When AgHf2 [I4/mmm] is calculated with r2SCAN, the V/N is 20.5 Å^3/atom.